Computed values

ScSnGeSbSe3S2 (space group #156) | rVV10 | energy of mixing from ScSnGeSbSe5 and ScSnGeSbS5 in the P3m1 structure: 32.13 meV/atom
ScSnGeSbSe2S3 (space group #156) | LDA (remark: doubtful: it includes the strain energy of another functional's geometry) | energy of mixing from ScSnGeSbSe5 and ScSnGeSbS5 in the P3m1 structure: -9.999 meV/atom